Crystal & Space group & Case & Functional & Remark & Isotropic ¹⁹⁷Au hyperfine coupling a [MHz] & Axial ¹⁹⁷Au hyperfine coupling b (A∥ = a + 2b) [MHz] \\
\hline
4H-SiC & #186 & Au-for-Si substitution, 4H polytype, charge 0, spin 3/2, on the hexagonal site of Si, about C3v symmetry, nucleus: Au with 4 C at 2.12 to 2.13 Å, part of the defect and with the most spin & DD-PBE0 on HSE06 geometries & transition-metal guests' couplings missed their lab check; the orbital term is left out, and may be large & -63.1 & -0.13 \\
corundum (Al2O3) & - & Au-for-Al substitution, charge -1, spin 1/2, about C1 symmetry, nucleus: Au with 6 O at 2.05 to 2.42 Å, part of the defect and with the most spin & r2SCAN on HSE06 geometries & transition-metal guests' couplings missed their lab check; the orbital term is left out, and may be large & -144 & -25.3 \\